elemental sulfur (C2221, No. 20) was studied in DFT (LDA), where its lowest optical phonon frequency at Γ (imaginary shown as negative) equals 89.45 1/cm.
Within DFT-r2SCAN, Pb2Ru (I4/mcm, No. 140) (at p = 4.5 GPa) is found to have a lowest optical phonon frequency at Γ (imaginary shown as negative) of 55.71 1/cm.
ordered Zr0.5Ti1.5N (Imma, No. 74) was studied in DFT-HSE06, where its lowest optical phonon frequency at Γ (imaginary shown as negative) equals 63.83 1/cm.
NaI2 (C2/m) was studied in DFT-PBEsol, where its lowest optical phonon frequency at Γ (imaginary shown as negative) equals 24.22 1/cm, its mean high-frequency relative permittivity equals 5.161 and its orientationally averaged refractive index in the long-wavelength limit equals 2.272.
Within DFT-r2SCAN, KBaSb (P63/mmc) is found to have a lowest optical phonon frequency at Γ (imaginary shown as negative) of 61.30 1/cm, a mean κ_lat (T = 300 K) of 1.151 W/mK, a lattice thermal conductivity perpendicular to the c axis at 300 K of 1.053 W/mK, a κ_L along the c axis at 300 K of 1.346 W/mK and a directionally averaged lattice thermal conductivity at 300 K without isotope scattering of 1.155 W/mK.
CoRu5Ta2 (I4/mmm, No. 139) (at p = 1.5 GPa) was studied in DFT-PBEsol, where its lowest optical phonon frequency at Γ (imaginary shown as negative) equals 67.68 1/cm.
Within HISS, GeNbY (P4/nmm, No. 129) is found to have a lowest optical phonon frequency at Γ (imaginary shown as negative) of 116.0 1/cm.
Within DFT-r2SCAN, CaCdCu4O6 (Pmm2, No. 25) is found to have a lowest optical phonon frequency at Γ (imaginary shown as negative) of 77.92 1/cm.
La3AlS (Pm-3m) was studied in DFT-PBEsol, where its lowest optical phonon frequency at Γ (imaginary shown as negative) equals 38.46 1/cm.
ordered PbSe0.5Te0.5 (Pmm2, No. 25) (under uniaxial strain of +2.4% in the [010] direction, other dimensions fixed) was studied in PET-MAD-S 1.6 (machine-learned potential), where its lowest optical phonon frequency at Γ (imaginary shown as negative) equals -58.16 1/cm.
MgSSe2Zn2 (Cm, No. 8) was studied in DFT-PBEsol, where its lowest optical phonon frequency at Γ (imaginary shown as negative) equals 65.93 1/cm, its mean high-frequency relative permittivity equals 6.034, its mean κ_lat (T = 300 K) equals 10.74 W/mK, its directionally averaged lattice thermal conductivity at 300 K without isotope scattering equals 11.14 W/mK and its orientationally averaged refractive index in the long-wavelength limit equals 2.456.
RuWCN (Amm2) was studied in SevenNet-0 (machine-learned potential), where its lowest optical phonon frequency at Γ (imaginary shown as negative) equals -94.51 1/cm.